Simulation summary

Q: What does r2SCAN+rVV10 give for the band of the bend of OH bonded to Si (mixed with the rock of CH3 bonded to Si; 2 modes per cell) on α-cristobalite SiO$_{2}$(101) with OSi(CH3)3 and OH surface densities of 2.4 and 2.4 nm⁻², respectively (1.6 nm² surface cell) (remark: one of several forms of this termination; less sure, as it couples to atoms that were held)?
A: The contrib. of named motion to band is 42 %.